Task: estimate the r²SCAN+rVV10 result for CsSn2I6 in Fd-3m.
Answer: magnetic moment per atom 0.00 μ_B/atom

Q: What does PBE give for PdO2 in Pnma?
A: The magnetic moment per atom is 0.00 μ_B/atom.

Task: estimate the r²SCAN+U result for SrCa3Mn2O8 in P4mm.
Answer: magnetic moment per atom 0.00 μ_B/atom

Q: What does r²SCAN+U give for beta-TeO$_{3}$?
A: The magnetic moment per atom is 0.00 μ_B/atom.

Q: What does r2SCAN give for tetragonal TaFeCo$_{2}$ in P4/mmm?
A: The magnetic moment per atom is 1.64 μ_B/atom.

Task: estimate the r²SCAN+rVV10 result for Na3UCl7 in P6_3mc, hexagonal (remark: the magnetic order is undecided).
Answer: magnetic moment per atom 0.18 μ_B/atom

Q: What does r2SCAN give for trigonal MoHg$_{2}$P$_{2}$S$_{2}$ in P3m1?
A: The magnetic moment per atom is 0.00 μ_B/atom.

Q: What does r2SCAN give for trigonal LuAl$_{2}$F$_{9}$ in P-3m1?
A: The magnetic moment per atom is 0.00 μ_B/atom.

Task: estimate the r²SCAN+rVV10 result for orthorhombic Cs$_{3}$CuPb$_{2}$Ge$_{2}$ in Pmmn.
Answer: magnetic moment per atom 0.00 μ_B/atom

Task: estimate the r2SCAN result for hexagonal KLaNbMoO$_{6}$ in P6$_{3}$/mmc.
Answer: magnetic moment per atom 0.00 μ_B/atom

Q: What does r2SCAN give for tetragonal TiNi$_{2}$Cu in P4/mmm?
A: The magnetic moment per atom is 0.19 μ_B/atom.

Task: estimate the r2SCAN result for YbAs2 in Cmcm.
Answer: magnetic moment per atom 0.00 μ_B/atom

Q: What does r2SCAN give for tetragonal IrPtAl$_{2}$ in P4/mmm?
A: The magnetic moment per atom is 0.00 μ_B/atom.

Q: What does r2SCAN give for tetragonal Pb$_{3}$SnTe$_{4}$ in P4/mmm?
A: The magnetic moment per atom is 0.00 μ_B/atom.

Task: estimate the r2SCAN result for monoclinic Co$_{3}$O$_{2}$(BO$_{3}$) in P2/m.
Answer: magnetic moment per atom 0.33 μ_B/atom

Task: estimate the r²SCAN+rVV10 result for antifluorite Li$_{2}$S.
Answer: magnetic moment per atom 0.00 μ_B/atom

Task: estimate the HSE06 result for orthorhombic ScCrO$_{2}$(OH)$_{2}$ in Fdd2.
Answer: magnetic moment per atom 0.00 μ_B/atom

Q: What does r2SCAN give for tetragonal BaFeGe$_{2}$O$_{6}$ in I4/mmm?
A: The magnetic moment per atom is 0.00 μ_B/atom.

Q: What does r2SCAN give for cubic GdLuPd$_{2}$ in Fm-3m?
A: The magnetic moment per atom is 0.00 μ_B/atom.

Q: What does r2SCAN give for orthorhombic K$_{2}$CrO$_{2}$ in Immm?
A: The magnetic moment per atom is 0.00 μ_B/atom.

Q: What does vdW-DF-cx give for gamma-CuBr in F-43m?
A: The magnetic moment per atom is 0.00 μ_B/atom.

Q: What does r²SCAN+rVV10 give for Mn2SnO6 in P42/mnm?
A: The magnetic moment per atom is 0.00 μ_B/atom.

Task: estimate the r2SCAN result for tetragonal Nb$_{5}$Se$_{4}$ in I4/m.
Answer: magnetic moment per atom 0.00 μ_B/atom

Task: estimate the r2SCAN result for tetragonal Ti$_{2}$Cu$_{2}$Sn in P4/mbm (remark: the magnetic order is undecided).
Answer: magnetic moment per atom 0.00 μ_B/atom